Calculated properties

r²SCAN run on Hf3NbC2N2 (space group Pmm2) finished: density of states within about 0.2 eV of the Fermi level = 0.238 states/eV per atom
GGA-PBEsol run on Ni3Ge (space group P63/mmc), under uniaxial strain of +2.4% in the [1-100] direction finished: density of states within about 0.2 eV of the Fermi level = 0.663 states/eV per atom, energy relative to the unstrained cell = 4.523 meV/atom, uniaxial stress, positive in tension = 5.456 GPa